Simulation summary

InGaZnO₄ (amorphous), In atom (neighbours O at 2.09, 2.11, 2.11, 2.20 and 2.39 Å; nearest metal Zn at 3.28 Å; 2.47 Å from the defect) at an O vacancy holding one H (charge 0; as H on metal; the missing O was bonded to 3 In and 1 Ga; nearest metals Ga at 1.7 Å, In at 2.0 Å, In at 2.3 Å, In at 2.5 Å and Ga at 3.4 Å) by HSE06 on r²SCAN geometries (remark: a learned potential made the glass; this form is never the stable one in HSE06) -> Ns↑ − Ns↓ in the atom's PAW sphere 0.006 electrons, atomic p spin population (PAW sphere) 0.002 electrons, on-site d spin population (PAW sphere) 0.001 electrons